Calculated properties

Calculations on Co lattice sites left vacant at random in CoSi2 (space group Fm-3m) (2.9 per 100 lattice sites, or 9% of the Co sites) with PBEsol yield a typical Co–Co NN distance of 3.69 Å, a typical interatomic distance from cobalt to the closest silicon atom of 2.27 Å and a typical Si–Si NN distance of 2.61 Å.